Calculated properties

## TiAl2 in Pmmn, (010) surface, 5.6 Å film
GGA-PBEsol results
DOS near E_F (about ±0.2 eV): 0.966 states/eV per atom

## Sn2PtSe6 in P-31m, neutral selenium on the tin site, 27-atom supercell, elemental reference states
r²SCAN+rVV10 results
energy of formation: 2.04 eV

## YbCr2Si2 in I4/mmm
LDA results
remark: doubtful: it includes the strain energy of another functional's geometry
enthalpy of formation: -0.33 eV per atom

## H2MgHgO2F2 in Pm
LDA results
compression modulus: 100 GPa

## Nb2V3Rh in P6_3/mmc
HSE06 results
DOS near E_F (about ±0.4 eV): 0.694 states/eV per atom

## Mg2Pt6B in Fm-3m
RPA@r²SCAN results
enthalpy of formation: -0.65 eV per atom

## Ba2MgAu6Al, (11-20) film, about 10 Å thick (on the ordered crystal's own axes), with Ag for the outermost Au
GGA-PBEsol results
mean NN distance: 2.709 angstrom
geometric thickness (center to center of the outermost atoms): 9.543 angstrom
nearest-neighbor distance between a substituted site and the rest of the film: 2.737 angstrom

## chalcopyrite CuAlSe2 in I-42d, mercury replacing aluminum, site fraction 1/8
r²SCAN results
unit-cell parameter a: 5.601 angstrom
cell length c: 11.21 angstrom
avg. dopant–NN distance (4 neighbors): 2.624 angstrom
volume change per atom: 1.697 %

## InAl2GaAs2Sb2 in Cm
GGA-PBEsol results
compression modulus: 57 GPa

## Au4Al in P213, (001) surface, 13.8 Å film
GGA-PBEsol results
theoretical bandgap: 0.00 eV
observed: bulk Au4Al (P213): band gap = 0 eV (a metal, no gap)

## Mg2LaSnGe(100) surface in I4mm, t_film = 6.6 Å
r²SCAN results
workfunction: 3.79 eV

## Ta2SnO6 in C2/c, silicon replacing tin, site fraction 1/4
r²SCAN+rVV10 results
remark: doubtful: the cell isn't fully relaxed
theoretical largest gap near E_F: 1.371 eV
theoretical highest occupied to lowest unoccupied eigenvalue gap: 1.371 eV

## Heusler ZrPd2In(110) surface, t_film = 4.6 Å
r²SCAN results
surface energy σ: 1.39 J/m2

## Tl2PtCl5Br in I4mm
BEEF-vdW results
theoretical bandgap: 1.70 eV

## SrCa2Zn3(110) surface in P4/mmm, t_film = 7.8 Å
GGA-PBEsol results
surface energy σ: 0.72 J/m2

## Cs2KMoF6 in Fm-3m, radium replacing cesium, site fraction 1/6
HSE06 results
remark: doubtful: the cell's symmetry or starting geometry may have kept it from a lower structure
theoretical largest gap near E_F: 2.498 eV
theoretical highest occupied to lowest unoccupied eigenvalue gap: 0.000 eV